monoclinic CaNb2O3(PO4)2 (space group C2/c, monoclinic), negative charge carriers (e⁻) by HSE06 with spin–orbit coupling → Seebeck coefficient at 900 K (doping 1e+18 per cm³) -778 μV/K, Seebeck coefficient at 900 K (doping 1e+19 per cm³) -579 μV/K, Seebeck coefficient at 900 K (doping 1e+20 per cm³) -381 μV/K, Seebeck coefficient at 900 K (doping 1e+21 per cm³) -186 μV/K
L21 CuAuZn2 by r2SCAN → highest mode slope 3.3 cm-1/GPa, highest mode Gruneisen parameter 2.70, least Gruneisen parameter of modes from 50 cm-1 2.5, bulk modulus 135 GPa